{"formula": "CH2OH(a) → CHOH(a) + H(a) on CoSi(100)-Co/Si", "xc": "optB88-vdW//rev-vdW-DF2", "remark": "not checked against measurements", "reaction energy with each species adsorbed separately [eV]": 0.32}
{"formula": "AlH(CH3)I(a) → AlH(CH3)(a) + I(a) on the Al-terminated (110) face of Al3Ti", "xc": "rev-vdW-DF2", "remark": "this method puts whole depositions too far uphill", "reaction energy with each species adsorbed separately [eV]": 0.07}
{"formula": "bond scission of adsorbed CH3CH that gives CH3C* and H* on molybdenum (321)", "xc": "r2SCAN+rVV10//rev-vdW-DF2", "remark": "not checked against measurements", "reaction energy with each species adsorbed separately [eV]": -0.83}
{"formula": "bare W(110) slab", "case": "reaction HfCp(NMe2)3 → C11H22HfN3* + H* (by C-H scission; HfCp(NMe2)3 = (cyclopentadienyl)tris(dimethylamido)hafnium) at a full inhibitor layer of trimethoxy(phenyl)silane (bound by SiPh(OMe)3 → SiC9H13O3* + ½ H2; 1.3 per nm²), 1.48 nm² supercell", "xc": "r2SCAN+rVV10", "remark": "not checked against measurements; other bonds change too", "energy change of reaction from isolated reactants to adsorbed products [eV]": -1.82}
{"formula": "hydrogenated amorphous silicon nitride (SiN:H) with 20% H (modelled as Si44N62H26)", "case": "reaction Si-N + H2O → Si-OH + H-N of one molecule with one Si-N bond, at one 1.74 Å bond picked for a low transition state, with the attacked Si bonded to 4 N, and the leaving N to 1 H and 2 Si at angles of 115° and 124° to the bond", "xc": "r2SCAN on r2SCAN+rVV10 geometries", "remark": "the same calculation in r2SCAN+rVV10 missed its lab check on reaction energies; the glass is a bond-switching model; the attacked bond doesn't fully break", "reaction energy ΔE referenced to the isolated molecule and the bare glass, negative if favorable [eV]": -0.68}
{"formula": "amorphous WO3 with 4.1 × 10¹⁴ OH/cm² (model of W native oxide)", "case": "reaction Mo(NtBu)2(NMe2)2 → Mo(NtBu)2(NMe2)* + NMe2* (Mo(NtBu)2(NMe2)2 = bis(tert-butylimido)bis(dimethylamido)molybdenum), 1.46 nm² supercell", "xc": "rev-vdW-DF2//r2SCAN+rVV10", "remark": "not checked against measurements; one patch of a glass that a learned potential made", "energy change of reaction from isolated reactants to adsorbed products [eV]": -1.20}
{"formula": "bond scission of adsorbed SiHF3 that gives SiHF2* and F* on iridium (211)", "xc": "r2SCAN+rVV10//rev-vdW-DF2", "remark": "not checked against measurements", "reaction energy with each species adsorbed separately [eV]": -0.23}
{"formula": "alpha-cristobalite SiO2 (101) surface, single silanol coverage 4.9 /nm²", "case": "reaction O-Sn(NMe2)3* + H → O-Sn(NMe2)2* + HNMe2 (ligand's removal by a hydrogen atom; following O-H* + Sn(NMe2)4 → O-Sn(NMe2)3* + HNMe2; the grafted Sn is bonded to one O of the surface), 1.63 nm² surface cell", "xc": "HSE06-D3(BJ)//r2SCAN+rVV10", "remark": "not checked against measurements", "E_rxn (separated products vs. separated reactants) [eV]": -1.64, "reaction energy for the lowest-energy site found, between separated reactants and separated products [eV]": -1.78, "product-complex energy relative to the separated reactants (products adsorbed, not yet desorbed) [eV]": -2.54, "desorption energy of the gas-phase product [eV]": 0.90}
{"formula": "otherwise clean Ge(001)-2×1", "case": "reaction GeH3* → GeH2* + H* (decomposition of an adsorbed fragment; the group's H moves to a surface Ge atom that is bonded to its site, and its Ge atom bonds to a surface Ge atom that is bonded to its site) at neighbouring atoms of two dimers in one row (Ge-GeH3 and Ge-H), 2.56 nm² cell", "xc": "RPBE//r2SCAN+rVV10", "remark": "not checked against measurements; a state with two lone dangling bonds may have a lower, spin-polarized form", "reaction energy [eV]": 0.36}
{"formula": "reaction SiCl2N(C(CH3)(NCH3))(CH3)* → SiClN(C(CH3)(NCH3))(CH3)* + Cl* on Sc/Si-terminated ScSi(010) (axes c < a < b)", "xc": "optB88-vdW//rev-vdW-DF2", "remark": "not checked against measurements; the program warned about an electronic state", "reaction energy with each species adsorbed separately [eV]": -1.14}
{"formula": "cyclo[C(CHC)CCCHCH]* → CCHCHC(C)CHC* on Rh(211)", "xc": "r2SCAN+rVV10//rev-vdW-DF2", "remark": "not checked against measurements; the slab's lower magnetic state isn't used", "reaction energy with each species adsorbed separately [eV]": -0.46}
{"formula": "Si(100)-(2×1) passivated with one H per dimer atom (two per dimer)", "case": "etch step (*Si)2(*SiH)CH + H2O2(g) → (*Si)2CH(OH) + *SiH(OH) (H2O2 breaking the C-Si dimer bond; C in place of the reacting Si atom), 1.18 nm² surface cell", "xc": "r2SCAN+rVV10", "remark": "not checked against measurements", "energy of the product relative to the separated reactants [eV]": -4.03}